{"formula": "MgS(100) grown on NaNO₃(101̄4)", "xc": "r²SCAN+rVV10 with HSE06 band edges", "valence band offset Ev(MgS) − Ev(NaNO₃) [eV]": 2.67, "conduction band offset Ec(MgS) − Ec(NaNO₃) [eV]": 1.37}